Calculated properties

compound & space group & case & theory & E_vac − E_VBM [eV] & experiment \\
\hline
HgNiF6 & R-3 & (01-12) surface, no spin & r2SCAN+U & 10.0 & - \\
AlSiTe3(0001) slab & P-31m & - & r2SCAN+rVV10 & 5.6 & - \\
CaBeSe2(100) slab & Fdd2 & - & r²SCAN & 5.1 & - \\
zinc-blende CdSe(110) slab & F-43m & - & r²SCAN & 6.0 & CdSe (phase not stated): ionisation energy = 6.62 eV (single crystal, (110) face, 1x1 surface) \\
BiTiNbO6(110) slab & Pna21 & - & r²SCAN & 5.8 & - \\
As2S3(100) slab & Pnma & - & r2SCAN+rVV10 & 5.7 & - \\
ZnInON(010) slab & Pca21 & - & r2SCAN+rVV10 & 5.8 & - \\
SrNi2F6(10-11) slab & P-31m & - & r²SCAN & 6.2 & - \\